Simulation summary

formula	symmetry	functional	net moment [μB/atom]
rhombohedral IrCo7	R-3m	DFT-PBEsol	1.45
Pb2ZnReO6	I4/m	DFT-PBEsol	0.05
FeNi5	P4/mmm	DFT-PBEsol	0.93
tetragonal Mn3Al5	P4/mmm	DFT-r2SCAN	0.88